Calculated properties

HSE06 hybrid DFT run on oxygen vacancy with incorporated hydrogen near the interface between amorphous La2O3 and the amorphous SiO2 beneath it, 1.8 Å into the a-La2O3 from interface 1 (remark: one site in one model; the glass itself may hold the carrier; a lower electronic state wasn't relaxed; this method missed its lab check) finished: Et − Ev (0/-1), a-La2O3 = 4.34 eV
HSE06 hybrid DFT run on an O vacancy with added N near the interface of amorphous Al2O3 on amorphous InGaZnO4, 2.0 Å into the amorphous Al2O3 from interface 2 (remark: one site in one model; one charge is only metastable; the passivant doesn't stay bonded at the defect; includes a wider rearrangement of the stack; an unsure charge correction; its depth differs with its charge; this method missed its lab check) finished: Et − Ev (+4/+3), a-InGaZnO4 = 2.88 eV
r2SCAN meta-GGA run on Nb [#229], vacancy-assisted Rh migration, occupying the Nb lattice site, associated with a missing Nb atom (remark: this method missed its lab check on differences between solutes) finished: diffusion activation energy at the equilibrium vacancy concentration = 4.17 eV, Q at fixed vacancy concentration = 1.39 eV
r2SCAN meta-GGA run on Zn2SnO4 (P4122) doped to 3.1×10²¹ cm⁻³ with Sb on the Sn sublattice (25% of sites), regularly spaced neutral dopants, constrained to the pristine r2SCAN cell, no SO coupling (remark: not checked against measurements) finished: band velocity at EF normalised to the undoped value after correction for band folding by the dopant array = 0.93, spectral weight of the band crossing EF after unfolding = 81 %, projection of the band onto Sb atoms at the Fermi surface = 21 %, percentage contribution of the replaced atom to the undoped band at the Fermi level = 5.5 %
r2SCAN meta-GGA run on W [#229], vacancy-assisted Cd migration, occupying the W lattice site, associated with a missing W atom finished: Bader atomic charge of cadmium in the transition-state configuration = -0.11 e, μ(Cd) at the transition state = 0 μ_B, relaxation volume ΔV_rel at the transition state = -1.8 Å^3, closest Cd-W contact in the saddle-point configuration = 2.75 Å
r2SCAN on r2SCAN+rVV10 geometries run on clean Si(111) 2×2, adatom/rest-atom reconstructed, reacted HBr (split into Br (on Si) and H (on Si)), adsorbate coverage of 0.65 per nm² (remark: the real surface's full reconstruction is left out; other products may be lower) finished: vacuum level (VL) shift due to the adsorbate, referenced to the adsorbate-free surface = 0.13 eV
PW6B95-D3(BJ)//ωB97X-D3(BJ) run on reactant complex of the gas-phase abstraction Cu(acac)2 + NH2 → Cu(CH3C(O)CHC(CH2)O)(acac) + NH3, triplet; acac: acetylacetonate (remark: not checked against measurements) finished: H_rel (298 K, separated reactants as zero) = -16.3 kJ/mol
r2SCAN+rVV10 run on F adsorbed on clean Rh(111), coverage 8.0 nm⁻², removal of one surface atom as RhF3(g), 0.75 nm² surface cell (remark: not checked against measurements; an upper bound; r2SCAN+rVV10's magnetism here may be an artefact) finished: lowest removal energy found among the sites, with any ligands supplied by the surface = 5.12 eV
rev-vdW-DF2 run on N/Al3Ta(110) with Al termination, N present as an atomic layer, N areal density 4.3 atoms nm⁻² (remark: this method missed its lab check on pure metals) finished: average adsorption energy per N atom relative to NH3(g) − 3/2 H2(g), negative if exothermic = 0.00 eV
r2SCAN+rVV10 run on Al(NMe2)3 adsorbed on bare monoclinic ZrO2(-111), molecular adsorption, coverage 0.75 nm⁻² finished: distortion energy of the surface on adsorption = 0.94 eV, adsorbate deformation energy = 2.05 eV, interaction energy of the strained adsorbate and surface in the distortion/interaction analysis = -7.00 eV, ΔEc,nl on adsorption (nonlocal dispersion term) = -0.81 eV
RPBE on rescaled rev-vdW-DF2 geometries run on single Nb dopant replacing a host atom 3.8 Å under the Ir(100) surface (remark: the same calculation in rev-vdW-DF2 missed its lab check on pure metals; the real surface reconstructs, unlike this one) finished: substitution energy of Nb for Ir relative to bulk Nb and bulk Ir = -1.72 eV
HSE06 on r2SCAN+rVV10 geometries run on antipolar orthorhombic (Pbca) ZrO2 with S on 6.25% of the anion sites, no applied stress or strain, modeled with a Zr32O60S4 cell (remark: not checked against measurements) finished: calculated bandgap (counting any defect levels) = 3.57 eV
LAK ΔSCF on r2SCAN geometries run on amorphous In-Ga oxide (In:Ga = 3:1), O atom (of those within 4 Å) whose 1s level changes most at interstitial H (charge -1) (remark: not checked against measurements; a learned potential made the glass; without the cell's charged background, about 0.2 eV higher per unit of positive charge; some sites may ionize in a larger cell; some sites aren't minima in HSE06; some sites include a lasting rearrangement of the glass; most sites probably have a lower form) finished: mean shift in O 1s core-electron binding energy (ΔCEBE) across 34 sites, measured from the oxygen average in the defect-free film = -0.39 eV, Eb(O 1s, lowest of 34 sites) − Eb(O 1s, defect-free film mean) = -1.06 eV, O 1s core-level binding energy shift relative to the O average in the defect-free film (maximum over 34 sites) = 0.32 eV, mean core-level binding-energy shift ΔEB of O 1s (8 sites bonded to 2 In and 1 Ga, zero at the O average of the defect-free film) = -0.26 eV, average O 1s binding energy shift of the 10 O atoms coordinated by 3 In, with respect to the O average in the defect-free film = -0.63 eV, mean core-level binding-energy shift ΔEB of O 1s (3 sites bonded to 3 In and 1 Ga, zero at the O average of the defect-free film) = -0.22 eV
r2SCAN meta-GGA run on Mo [#229], interstitial O paired with W substituting for Mo, 108-site cell, d_pair = 2.05 Å, 2 host neighbors in common, CN(O–Mo) = 3 finished: nearest O–Mo separation = 1.94 Å
r2SCAN ΔSCF on HSE06 geometries run on (0001) Al0.25Ga0.75N capped with Al2O3, Al atom (bonded to 4 N at 1.89 to 1.92 Å; 3.7 Å from the defect's centre; 4.1 Å into the Al0.25Ga0.75N from the interface at the N face (000-1) of Al0.25Ga0.75N) at interstitial H (charge +1; 5.4 Å into the Al0.25Ga0.75N from the interface at the N face (000-1) of Al0.25Ga0.75N) in a stack (remark: atoms' shifts narrowly missed their lab check; one small model of the interface; the glass has partly ordered; the frozen core made Al's shifts 12% off in test molecules) finished: Al 2p core-level shift relative to the same atom in the defect-free structure = 0.40 eV
HSE06 hybrid DFT run on wurtzite AlN [#186], Be-Mg pair (Be_Al–Mg_Al), spin-1 center in the 0 charge state, symmetry close to C1 finished: total spin population on the Al atoms = 0.01 electrons, total spin population on the Be atoms = 0.01 electrons, total spin population on the Mg atoms = 0.03 electrons, total spin population on the N atoms = 1.95 electrons
transition-state theory with Eckart tunneling on PW6B95-D3(BJ)//ωB97X-D3(BJ) run on gas-phase reaction of Al(N(CH3)2)3 with Si2H6 to form Al(N(CH3)2)2(SiH3) and SiH3N(CH3)2 (remark: not checked against measurements) finished: log10 k at 100 °C (high-pressure limit, k in cm³ molecule⁻¹ s⁻¹) = -21.5, log10 k at 200 °C (high-pressure limit, k in cm³ molecule⁻¹ s⁻¹) = -20.2, log10 k at 300 °C (high-pressure limit, k in cm³ molecule⁻¹ s⁻¹) = -19.3, log10 k at 400 °C (high-pressure limit, k in cm³ molecule⁻¹ s⁻¹) = -18.6
HSE06 on r2SCAN+rVV10 geometries run on polar orthorhombic (Pca21) Hf0.5Zr0.5O2 with N on 3.12% of the anion sites and compensating vacancies on 1.56% of the O sites, (001) film at -2% biaxial strain, one quasi-random Hf16Zr16O61N2 cell, lowest unconstrained path found for polarization reversal in 32 formula units finished: calculated bandgap (at the transition state) = 4.45 eV
r2SCAN meta-GGA run on interfacial Si dangling bond with two Si and one Ge neighbours at HfO2/SiO2 on Si0.5Ge0.5(001) coherently strained to Si, 0.6 Å into the Si0.5Ge0.5 from interface 4, the lower (001) face of Si0.5Ge0.5 against SiO2, total charge 0, reaction: Si• + H2 → Si-H + H (remark: one path at one site in one model; the same calculation in HSE06 missed its lab check) finished: E(separated products) − E(separated reactants) = 1.35 eV
DD-PBE0 on HSE06 geometries run on baddeleyite-type HfO2, Si-Cu pair (Si_Hf–Cu_i), charge +2, spin 1/2, about C1 symmetry, nucleus: Hf with 7 O at 2.04 to 2.26 Å, 3.97 Å from the atom with the most spin finished: atomic spin population (Voronoi partitioning) = 0.003 electrons
rev-vdW-DF2 on r2SCAN+rVV10 geometries run on amorphous As2Se3, one N2 molecule, at one cell's lowest site, centred 2.8 Å from the nearest atom of the undisturbed glass, closest contact N to As 3.12 Å (remark: not checked against measurements; a learned potential made the glass) finished: binding energy of the dissolved species in the host (free gas as zero, negative if bound) = -0.10 eV
ωB97M-V//ωB97X-D3(BJ) run on intermediate of the gas-phase addition Ta((CH3)3CN)(N(CH3)2)3 + BCl3 → Ta(BCl2NC(CH3)3)(N(CH3)2)3Cl, on the singlet surface, new bonds made with the old ones still present (remark: not checked against measurements) finished: H_rel (298 K, separated reactants as zero) = -154.9 kJ/mol
HSE06 on r2SCAN geometries run on amorphous In-Ga-O with In:Ga = 1:5, Ga atom (bonded to 5 O; 3.88 Å from the defect) at interstitial H (charge +1; as a hydroxyl; nearest metals Ga at 2.2 Å, Ga at 2.5 Å, In at 2.6 Å, Ga at 2.8 Å and Ga at 3.0 Å) (remark: such values missed their lab check; a learned potential made the glass) finished: C_Q(⁷¹Ga) = 25.4 MHz
r2SCAN meta-GGA run on rutile TiO2 [#136], Tc-on-Ti substitution, spin-polarized, total moment 2 μB at charge state +1 and 3 μB at charge state 0 (remark: depends on the cell's size; the host also self-traps holes; from an extrapolated curve; such barriers missed their lab check, and real ones can be far lower) finished: classical barrier for hole capture at charge state 0 (configuration-coordinate diagram) = 0.04 eV
CCSD(T) with measured sublimation enthalpies and rev-vdW-DF2's formation energy of the solid run on the reaction Ti(CH3)2Cp2(g) + 2 SiH3CH3(g) → TiSi2(s) + 14/3 CH3CCH(g) + 14/3 H2(g) finished: reaction enthalpy at 298 K = 7.53 eV
BEEF-vdW on rescaled rev-vdW-DF2 geometries run on outward F migration at the mixed Ru/Si termination of CsCl-type RuSi(110), the most weakly bound atom of an adsorbed layer of 5.5 F atoms/nm² (4 per cell), with the others left on the surface, from its most stable site 2.15 to 4.3 Å deep to that on the surface (remark: not checked against measurements; a host atom moved far off its site; metastable, as a structure with a displaced host atom lies lower; a lower route may have been missed; the saddle leads to a state with a displaced host atom; the saddle leads to a state with another adatom moved; not the effective barrier, as the route passes a lower minimum that would trap the atom) finished: saddle-point energy relative to the initial site, ZPE not included = 0.27 eV
rev-vdW-DF2 run on surface reaction of adsorbed MoI4 with adsorbed Si, giving adsorbed MoI3 and SiI, on the mixed Mo/Si-terminated (110) face of tetragonal MoSi2 (remark: this method puts whole depositions too far uphill) finished: reaction energy E_rxn, non-interacting separate adsorbates = 0.68 eV
r2SCAN-D4//ωB97X-D3(BJ) run on the gas-phase protolysis BCl2NH2 + NH3 → BCl(NH2)2 + HCl finished: ΔHr(T = 298 K) = -13.4 kJ/mol
LAK on r2SCAN geometries run on amorphous Ga2O3, Ga atom (with a share of the trapped electrons; neighbours O at 1.80, 1.83, 1.85 and 1.88 Å; nearest metal Ga at 2.90 Å; 2.29 Å from the defect) at an O vacancy (charge 0; the missing O was bonded to 4 Ga; nearest metals Ga at 2.0 Å, Ga at 2.1 Å, Ga at 2.3 Å, Ga at 2.3 Å and Ga at 3.1 Å) (remark: such values missed their lab check; a learned potential made the glass) finished: C_Q(⁷¹Ga) = 14.4 MHz, EFG asymmetry parameter η = 0.76
DFT (PBEsol) run on ZnInGaO4 [#160], ordered approximant finished: maximum principal value of the onsite force-constant tensor Φii of the zinc atom = 10.5 eV/Å²
HSE06 hybrid DFT run on 3C-SiC, Au-on-Si substitution, spin-polarized, total moment 2 μB at charge state +1 and 3 μB at charge state 0 (remark: such values missed their lab check) finished: E_rel (q = +1, from the q = 0 geometry) = 0.21 eV, Huang–Rhys factor in charge state +1, starting from the geometry of charge state 0 = 3.0, accepting-mode phonon energy ħΩ for charge state +1, along the +1/0 configuration coordinate = 57 meV, E_rel (q = 0, from the q = +1 geometry) = 0.23 eV, Huang–Rhys factor in charge state 0, starting from the geometry of charge state +1 = 3.1, accepting-mode phonon energy ħΩ for charge state 0, along the +1/0 configuration coordinate = 61 meV
rev-vdW-DF2//r2SCAN+rVV10 run on β-Si3N4(0001) surface with 6.0 NH2/nm² and 6.0 NH/nm², reaction N-H* + TiCp(NMe2)3 → N-Ti(C5H5)(NMe2)2* + HNMe2 (first ligand exchange), 1.50 nm² supercell (remark: not checked against measurements; includes a rearrangement after desorption) finished: desorption energy of the gas-phase product = -0.61 eV